Calculated properties

Task: estimate the r2SCAN+SOC result for KBe2B2O4(BO3) [Pmn21, No. 31].
Answer: spin splitting ΔE_VB 3 meV and magnitude of the conduction-band spin splitting 0.00 meV

Task: estimate the r2SCAN+SOC result for Na4BeAlSi4O12Cl [I-4, No. 82].
Answer: spin splitting ΔE_VB 0.00 meV and magnitude of the conduction-band spin splitting 0.00 meV

Task: estimate the r2SCAN+SOC result for AcTaS4 [I41/amd, No. 141].
Answer: spin splitting ΔE_VB 0.00 meV, valence-band spin-splitting coefficient α 0.00 eV Å, magnitude of the conduction-band spin splitting 0.00 meV and spin-splitting coefficient α_CB 0.00 eV Å

Q: What does r2SCAN+SOC give for NH4TcO4 [I41/a, No. 88]?
A: The spin splitting ΔE_VB is 0.00 meV, the valence-band spin-splitting coefficient α is 0.00 eV Å, the magnitude of the conduction-band spin splitting is 0.00 meV and the spin-splitting coefficient α_CB is 0.00 eV Å.

Task: estimate the r2SCAN+SOC result for CsV2O4(IO3)3 [Ima2].
Answer: spin splitting ΔE_VB 2 meV and magnitude of the conduction-band spin splitting 0.00 meV

Task: estimate the r2SCAN+SOC result for Pb2WO5 [C2/m].
Answer: spin splitting ΔE_VB 0.00 meV, valence-band spin-splitting coefficient α 0.00 eV Å, magnitude of the conduction-band spin splitting 0.00 meV and spin-splitting coefficient α_CB 0.00 eV Å

Q: What does r2SCAN+SOC give for Cu2GeSe2S [Cmc21]?
A: The spin splitting ΔE_VB is 18 meV, the valence-band spin-splitting coefficient α is 0.44 eV Å, the magnitude of the conduction-band spin splitting is 18 meV and the spin-splitting coefficient α_CB is 0.82 eV Å.

Task: estimate the r2SCAN+SOC result for KTaH2Cl8 [P-1, No. 2].
Answer: spin splitting ΔE_VB 0.00 meV, valence-band spin-splitting coefficient α 0.00 eV Å, magnitude of the conduction-band spin splitting 0.00 meV and spin-splitting coefficient α_CB 0.00 eV Å

Q: What does r2SCAN+SOC give for C4H14I6N2Pb [P21/c, No. 14]?
A: The spin splitting ΔE_VB is 0.00 meV, the valence-band spin-splitting coefficient α is 0.00 eV Å, the magnitude of the conduction-band spin splitting is 0.00 meV and the spin-splitting coefficient α_CB is 0.00 eV Å.

Task: estimate the r2SCAN+SOC result for C6H4CdN6O8Pb2 [C2/c, No. 15].
Answer: spin splitting ΔE_VB 0.00 meV, valence-band spin-splitting coefficient α 0.00 eV Å, magnitude of the conduction-band spin splitting 0.00 meV and spin-splitting coefficient α_CB 0.00 eV Å

Task: estimate the r2SCAN+SOC result for LiNb3O8 [C2/c].
Answer: spin splitting ΔE_VB 0.00 meV, valence-band spin-splitting coefficient α 0.00 eV Å, magnitude of the conduction-band spin splitting 0.00 meV and spin-splitting coefficient α_CB 0.00 eV Å

Q: What does r2SCAN+SOC give for Rb2PtSeS [Imm2]?
A: The spin splitting ΔE_VB is 5 meV and the magnitude of the conduction-band spin splitting is 90 meV.

Task: estimate the r2SCAN+SOC result for KCuMgS2 [P2/c, No. 13].
Answer: spin splitting ΔE_VB 0.00 meV, valence-band spin-splitting coefficient α 0.00 eV Å, magnitude of the conduction-band spin splitting 0.00 meV and spin-splitting coefficient α_CB 0.00 eV Å

Task: estimate the r2SCAN+SOC result for Ba3HfF10 [Cmcm, No. 63].
Answer: spin splitting ΔE_VB 0.00 meV, valence-band spin-splitting coefficient α 0.00 eV Å, magnitude of the conduction-band spin splitting 0.00 meV and spin-splitting coefficient α_CB 0.00 eV Å

Task: estimate the r2SCAN+SOC result for C18H10Cl4N2 [P-1, No. 2].
Answer: spin splitting ΔE_VB 0.00 meV, valence-band spin-splitting coefficient α 0.00 eV Å, magnitude of the conduction-band spin splitting 0.00 meV and spin-splitting coefficient α_CB 0.00 eV Å

Task: estimate the r2SCAN+SOC result for Tl6Br5F [C2/m, No. 12].
Answer: spin splitting ΔE_VB 0.00 meV, valence-band spin-splitting coefficient α 0.00 eV Å, magnitude of the conduction-band spin splitting 0.00 meV and spin-splitting coefficient α_CB 0.00 eV Å

Q: What does r2SCAN+SOC give for MgAl2O4 (magnesium aluminium oxide) [P3m1, No. 156]?
A: The spin splitting ΔE_VB is 0.00 meV and the magnitude of the conduction-band spin splitting is 0.00 meV.

Task: estimate the r2SCAN+SOC result for Sr2Sb2O2Te3 [C2/m].
Answer: spin splitting ΔE_VB 0.00 meV, valence-band spin-splitting coefficient α 0.00 eV Å, magnitude of the conduction-band spin splitting 0.00 meV and spin-splitting coefficient α_CB 0.00 eV Å

Q: What does r2SCAN+SOC give for SiO2 (silicon(IV) oxide) [C2/m, No. 12]?
A: The spin splitting ΔE_VB is 0.00 meV, the valence-band spin-splitting coefficient α is 0.00 eV Å, the magnitude of the conduction-band spin splitting is 0.00 meV and the spin-splitting coefficient α_CB is 0.00 eV Å.

Q: What does r2SCAN+SOC give for MgGeF6 [P312]?
A: The spin splitting ΔE_VB is 0.00 meV and the magnitude of the conduction-band spin splitting is 0.00 meV.

Task: estimate the r2SCAN+SOC result for HfTiRh2Bi2 [Pm, No. 6].
Answer: spin splitting ΔE_VB 0.00 meV, magnitude of the conduction-band spin splitting 0.00 meV and spin-splitting coefficient α_CB 0.06 eV Å

Task: estimate the r2SCAN+SOC result for La(SeH)2Cl [P21/m, No. 11].
Answer: spin splitting ΔE_VB 0.00 meV, valence-band spin-splitting coefficient α 0.00 eV Å, magnitude of the conduction-band spin splitting 0.00 meV and spin-splitting coefficient α_CB 0.00 eV Å

Task: estimate the r2SCAN+SOC result for NaBaPS4 [P21/m, No. 11].
Answer: spin splitting ΔE_VB 0.00 meV, valence-band spin-splitting coefficient α 0.00 eV Å, magnitude of the conduction-band spin splitting 0.00 meV and spin-splitting coefficient α_CB 0.00 eV Å

Q: What does r2SCAN+SOC give for BaSrAuN [Cmcm, No. 63]?
A: The spin splitting ΔE_VB is 0.00 meV, the valence-band spin-splitting coefficient α is 0.00 eV Å, the magnitude of the conduction-band spin splitting is 0.00 meV and the spin-splitting coefficient α_CB is 0.00 eV Å.